{"formula": "MgZn3Se4", "sg": "P-43m", "case": "interstitial K, an ordered alloy", "xc": "DD-RSH-CAM", "remark": "this charge state isn't settled", "distance from the K atom to its nearest neighbour, Se (charge -1) [Å]": 2.91}